## Hf6MnZn5 [Immm, #71]
r2SCAN results
lattice parameter along the a axis: 4.614 angstrom
b-axis lattice constant: 6.537 angstrom
lattice constant c: 13.78 angstrom
density: 11.61 g/cm3
⟨dNN⟩: 2.784 angstrom
shortest interatomic distance: 2.744 angstrom

## RbYTl2Cl6 [R3, #146], neutral Tl vacancy (site 2 of 2), relative to the pure elements, supercell of 30 atoms
PBEsol results
formation energy E_f: 2.49 eV

## Al2BP2As [P3m1], (11-20) surface, 9.2 Å film
PBEsol results
surface formation energy: 0.85 J m⁻²

## ordered Ga0.25Al0.75Sb [Pmm2, #25], neutral Al vacancy (site 1 of 2), simulation box of 32 atoms
r2SCAN+D3(BJ) results
remark: doubtful: the moment doesn't fit the electron count, so bands are partly filled on this k-mesh
total magnetization of the cell: 1.889 μB
maximum local spin moment: 0.186 μB

## Ga2Se3 (gallium sesquiselenide) [I4_1md, #109], neutral Se-on-Ga antisite defect, Ga-rich environment, 40 atoms per supercell
HSE06 results
formation energy E_f: 4.81 eV

## Sc2SbTe [R3m, #160], (11-20) slab, 8.1 Å thick film
MS0 results
workfunction: 3.75 eV

## AgGa2Al5 [C2/m, #12], Ag-site Zn, site fraction 1/4
HSE06 results
N(E) within ~0.4 eV of EF: 0.303 states/eV per atom

## V3Mo8 [C2/m, #12], vanadium-site Nb (site 2 of 2), site fraction 1/9
HSE06 results
N(E) within ~0.4 eV of EF: 0.436 states/eV per atom

## Ta2Nb2SeS11 [Pm, #6]
rev-vdW-DF2 results
optical reflectivity at a wavelength of 589 nm: 46.20 %
real refractive index (589 nm): 4.466
Im(ñ) at 589 nm: 1.824
real refractive index (193 nm): 1.569
Im(ñ) at 193 nm: 2.204

## CaMn2SnO6 [R3, #146], Sn-site Ga, site fraction 1/4
HSE06 results
remark: doubtful
calculated max. energy gap near EF: 0.710 eV

## Ag2PbSnCl6 [R3, #146], Cl-site F (site 1 of 2), site fraction 1/24
HSE06 results
calculated max. energy gap near EF: 3.808 eV
calculated occupied-unoccupied gap: 3.808 eV

## Sc2SbSe [P-6m2], (11-20) surface, 9.8 Å film
mBEEF results
N(E) within ~0.2 eV of EF: 0.471 states/eV per atom

## MgPt2Ga [P4/mmm, #123], neutral Mg-on-Pt antisite defect, simulation box of 32 atoms
HSE03 results
N(E) within ~0.4 eV of EF: 0.248 states/eV per atom

## Cs2RbI3 [Immm, #71]
HSE12s results
calculated Eg (direct): 4.801 eV
direction-averaged hole mass mh (harmonic mean): 1.396 m_0

## Zr3NbC2N2 [P-6m2, #187]
PBEsol results
E_form: -1.28 eV per atom

## MgLa2HfO6 [R-3, #148], (11-20) slab, 8.6 Å thick film
vdW-DF-C09 results
VBM depth below vacuum: 5.66 eV

## AgCu6 [Immm, #71], (010) slab, 8.7 Å thick film
PBEsol results
workfunction: 4.54 eV

## BaNiSn2 [R-3m, #166], (11-20) slab, 6.5 Å thick film
HSE06 results
workfunction: 3.39 eV

## Y2Sb [I4/mmm, #139]
r2SCAN+D3(BJ)-ATM+SOC results
N(E) within ~0.2 eV of EF: 1.120 states/eV per atom

## TiW3N4 [Imm2]
r2SCAN results
N(E) within ~0.4 eV of EF: 0.384 states/eV per atom

## Hg3STe2 [Cmc2_1, #36], (100) slab, 13.4 Å thick film
HSE06 results
calculated band gap: 1.14 eV

## KRhTe2 [R3m]
PBEsol results
direction-averaged hole mass mh (harmonic mean): 0.566 m_0
polycrystalline shear modulus in the Voigt-Reuss-Hill approximation: 23.06 GPa
Young's modulus (Voigt–Reuss–Hill average): 59.12 GPa
elastic stiffness c11: 95.83 GPa
elastic stiffness c12: 36.33 GPa

## Ta3Nb2VC6 [P3m1], Ti substituting for Ta (site 2 of 3), 1 in 12
HSE06 results
remark: doubtful: the cells may differ in a second way, such as a distortion that only some of them made, so their differences needn't come from the stated change
ΔE_sub: -0.97 eV

## LaPd2Ga [P6_3/mmc, #194], (10-10) slab, 7.6 Å thick film
MACE-MPA-0 (machine-learned potential) results
surface formation energy: 1.22 J m⁻²

## A15 V3Pt [Pm-3n, #223], Pt-site W, site fraction 1/8
vdW-DF2 results
N(E) within ~0.4 eV of EF: 1.265 states/eV per atom

## Pd3Al [Pm-3m, #221]
PET-OMat-S (machine-learned potential) results
volume per atom: 14.9 Å³ per atom

## ZrSnS4, neutral Zr vacancy in a sheet, 36-atom cell
r2SCAN results
remark: doubtful
VBM depth below vacuum: 6.63 eV

## SrRhNiSb2 [P4/nmm, #129], (100) slab, 6.7 Å thick film
PBEsol results
surface formation energy: 0.89 J m⁻²

## NbInS2 [P-6m2, #187], (11-20) slab, 6.6 Å thick film
HSE06 results
workfunction: 4.32 eV

## wolframite-type gallium orthotantalate, (001) slab, 7.4 Å thick film
PBEsol results
electron affinity: 3.91 eV

## CdAl4P4Se [R3m]
r2SCAN results
calculated max. energy gap near EF: 1.867 eV
calculated occupied-unoccupied gap: 1.867 eV

## Y6NiSn2 [P-62m, #189], Sn-site Pb, site fraction 1/6
TM results
N(E) within ~0.4 eV of EF: 1.327 states/eV per atom